Computed values

[r2SCAN+rVV10 with HSE06 band edges] Al(110) contact to ZnGeAs₂(110) (remark: this method failed a lab check: a barrier's change between two metals on one substrate): n-type Schottky barrier height = 0.613 eV, p-type Schottky barrier height = 0.408 eV